Ag self-diffusion along the Σ17 (410)[001] symmetric tilt grain boundary in fcc Ag by r²SCAN (remark: this method missed its lab check) => migration barrier of the Ag vacancy (along [001]) 0.23 eV, migration barrier of the Ag vacancy (along [1-40]) 0.40 eV, migration barrier of the Ag self-interstitial (along [001]) 0.05 eV